First-principles data

ωB97X-D3(BJ) run on the transition state of the gas-phase ligand exchange NiH(tmeda)Cl + BH3 → NiH2(tmeda) + BH2Cl, singlet path; tmeda: tetramethylethylenediamine finished: d(B–Cl) of the forming bond = 2.93 angstrom, Mayer bond order between the bond-forming B and Cl atoms = 0.15
ωB97X-D3(BJ) run on intermediate in the gas-phase exchange of ligands between WO2Cl2 and BBr3 to give WO2BrCl and BBr2Cl, singlet, whose only reacting bonds are the old W-Cl and the new W-Br, off the path finished: B-Cl internuclear distance for the bond formed in going from reactants to products = 3.41 angstrom, Mayer bond order (MBO) of the B–Cl bond created during the reaction = 0.00